Simulation summary

TM run on CaO2 (010) (space group C2/c), 7.1 Å thin film (remark: doubtful: the result may have an error that comes from the set-up or the analysis) finished: electron affinity = 2.69 eV
r²SCAN run on In2Ga3As2Sb3 (space group Imm2), (010) surface, 8.6 Å film finished: electron affinity = 4.08 eV
HSE03 run on BiSb3Se4Te2 (space group Cm), 2D sheet, 3-layer-thick film (remark: doubtful) finished: electron affinity = 4.64 eV
DFT-LDA run on CrCa3N3 (001) (space group Cmcm), 5.0 Å thin film finished: electron affinity = 2.18 eV
v2-sregTM run on SnInScF6 (space group P3), 2D sheet, 1L (remark: doubtful) finished: electron affinity = 3.45 eV
r²SCAN run on CaAuP (space group P63/mmc), (11-20) surface, 8.5 Å film finished: electron affinity = 3.16 eV
r²SCAN run on CsBrF6 (11-20) (space group R-3m), 8.6 Å thin film finished: electron affinity = 4.41 eV
HSE run on Fe2Ba2OSe2F2 (100) (space group I4/mmm), 4.1 Å thin film finished: electron affinity = 3.14 eV
HISS run on AcSCl (110) (space group F-43m), 17.2 Å thin film finished: electron affinity = 1.37 eV
r²SCAN run on AlFeCu2O4 (10-10) (space group P-3m1), 4.9 Å thin film finished: electron affinity = 4.52 eV
r²SCAN run on tolovkite (IrSbS) (space group P213), (001) face, 15.1 Å thin film finished: electron affinity = 4.50 eV
HSE run on SbVO4 (001) (space group P21/c), 5.2 Å thin film (remark: not the ground state; doubtful: this k-mesh is coarse for a metal) finished: electron affinity = 4.50 eV
GGA-PBEsol run on Si2CSn (100) (space group Fmm2), 16.5 Å thin film finished: electron affinity = 4.15 eV
DFT-LDA run on LiVSe2 (space group R3m), (11-20) surface, 10.1 Å film finished: electron affinity = 4.53 eV
HSE run on MoBaO4 (001) (space group P21/m), 22.4 Å thin film finished: electron affinity = 0.98 eV
GGA-PBEsol run on In3Ga2P5 (space group I-4m2), (100) surface, 6.0 Å film finished: electron affinity = 4.84 eV
HLE16 run on Ra2TeF2 (101) (space group I4/mmm), 8.5 Å thin film finished: electron affinity = 1.17 eV
HSE12 run on tetragonal NbYO4 (001) (space group I41/a), 13.6 Å thin film finished: electron affinity = 2.80 eV
HSE run on SrScAgTe3 (space group P21/m), (001) surface, 9.5 Å film finished: electron affinity = 3.79 eV
SCAN+rVV10 run on BaGaAl (space group P-6m2), (11-20) surface, 4.4 Å film finished: electron affinity = 2.86 eV
r²SCAN run on Zn4CdMgO6, film, in (100) orientation,, film thickness ca. 13 Å, Miller indices {001} in the underlying tetragonal lattice, Sn substitution at the outermost Zn positions finished: electron affinity = 3.87 eV
HSE run on ZnSrSb2 (100) (space group I4/mmm), 8.7 Å thin film finished: electron affinity = 3.68 eV
r2SCAN+D3(BJ)-ATM+SOC run on AuBa2P (110) (space group Fm-3m), 13.8 Å thin film finished: electron affinity = 2.30 eV
GGA-PBEsol run on Al3InP2Sb2 (11-20) (space group R3m), 8.4 Å thin film finished: electron affinity = 4.21 eV